At the DFT (PBEsol) level, B diffusion along the Σ19 (116)[1-10] symmetric tilt grain boundary in bcc W (remark: the same calculation in r2SCAN missed its lab check) shows a diffusion activation energy along [1-10], including any defect formation of 1.51 eV.
At the G0W0@ωB97X-D3(BJ)//ωB97X-D3(BJ) level, gaseous NbBr (name: niobium monobromide) (remark: not checked against measurements) shows an EB of occupied level 1 (numbered from the HOMO, degenerate levels grouped) of 7.3 eV, an EB of occupied level 2 (numbered from the HOMO, degenerate levels grouped) of 7.3 eV, an EB of occupied level 3 (numbered from the HOMO, degenerate levels grouped) of 7.7 eV, an EB of occupied level 4 (numbered from the HOMO, degenerate levels grouped) of 7.9 eV, an EB of occupied level 5 (numbered from the HOMO, degenerate levels grouped) of 10.3 eV and an EB of occupied level 6 (numbered from the HOMO, degenerate levels grouped) of 10.6 eV.